Calculated properties

Within r²SCAN+D3(BJ), HfTi3O8 in Cm (remark: doubtful: it includes the strain energy of another functional's geometry) is found to have a ΔE_f of -3.44 eV/atom.
Ba2SO in P4/mmm, #123 was studied in DFT-PBEsol, where its ΔE_f equals -2.15 eV/atom.
Within PET-MAD-S 1.6 (machine-learned potential), Hg4PTe2Br in Pmm2 is found to have a ΔE_f of -0.20 eV/atom.
TaNbMo2Co12 in P-6m2, #187 was studied in DFT (LDA) (remark: doubtful: it includes the strain energy of another functional's geometry), where its ΔE_f equals -0.17 eV/atom.
Within DFT-PBEsol, TiHf2NbO8 in P2 is found to have a ΔE_f of -3.23 eV/atom.
ordered ZrS1.5Te0.5 in P3m1, #156 was studied in PET-OMAD-S (machine-learned potential) (remark: doubtful: it includes the strain energy of another functional's geometry), where its ΔE_f equals -1.41 eV/atom.
Within DFT (r2SCAN), Sr2TiNbO6 in P4/mmm, #123 (remark: doubtful: it includes the strain energy of another functional's geometry) is found to have a ΔE_f of -3.29 eV/atom.
Within DFT (LDA), Sn2C in Imma, #74 is found to have a ΔE_f of 0.69 eV/atom.